At the r2SCAN meta-GGA level, an O vacancy with added N near the SiO2/Si(001) interface (model 3) (at a depth of 0.3 Å in the Si from interface 1) (remark: one site in one model; a metastable level in HSE06; includes a wider rearrangement of the stack; its depth differs with its charge; the same calculation in HSE06 missed its lab check) shows a (+1/0) charge transition level above the Si VBM of 0.33 eV.